Computed values

Crystal & Space group & System & Functional & Remark & Result \\
\hline
Pt7Cu & Fm-3m & In substituting for Cu, 1 in 4 & hybrid DFT (HSE06) & - & density of states within about 0.4 eV of the Fermi energy 0.841 states/eV per atom \\
monoclinic AlN₆Sc₄Y & C2/m & neutral Al-on-Sc antisite defect (Al_Sc) (site 2 of 2), supercell size: 36 atoms, reference: pure elements & BEEF-vdW & doubtful: it includes the strain energy of another functional's geometry & formation energy E_f 1.81 eV \\
Sn3Pt2S10 & C2/m & sheet, 2 layers & mBEEF & - & valence band maximum below the vacuum level 6.81 eV \\
cubic GaMnNiRu & F-43m & neutral Ru-on-Ga antisite defect (Ru_Ga), calculated in a cell of 32 atoms & DFT (PBEsol) & doubtful & largest single-site spin moment (m_max) 3.053 μB \\
NbSi7N8O4 & P1 & close pair & HISS & doubtful: it includes the strain energy of another functional's geometry & energy change ΔE on forming the pair from isolated defects -0.648 eV \\
monoclinic ordered Sn₀.₄₃₇₅Si₀.₅₆₂₅ & Cm & neutral Sn-on-Si antisite defect (Sn_Si) (site 2 of 9), supercell size: 48 atoms, chemical potential limit: Si-rich & DFT-LDA & doubtful: it includes the strain energy of another functional's geometry & formation energy E_f -0.48 eV \\
trigonal CuSe₂Y & P3m1 & (11-20) facet, film thickness 6.1 Å & hybrid DFT (HSE06) & - & average nearest-neighbor distance 2.488 Å; distance between the top and bottom atomic planes of the slab 4.432 Å; separation of the closest pair of atoms 2.347 Å \\
HfPtS₆Sn & - & Al replacing Pt (Al_Pt) in a sheet, 1 out of 4 & DFT (PBEsol) & - & WF 6.56 eV \\